Calculated properties

crystal, symmetry, theory, remark, result
Na2CaGd2O5, Cmcm, DFT (PBE), -, magnetic moment 0.00 μB per atom
half-Heusler TaRhSn, -, hybrid DFT (HSE06), -, calculated least direct gap 2.09 eV; density 11.58 g/cm³
LaMnCoSi2, P4/nmm, DFT (r2SCAN), the magnetic order is undecided, largest atomic moment 3.60 μB; magnetisation 0.08 T; size of the spin polarisation at Fermi level 12 %; lead of parallel spins over the best other order -105.4 meV per magnetic atom
alpha-CsCrI3, #194, DFT (PBE), -, formation energy -0.81 eV per atom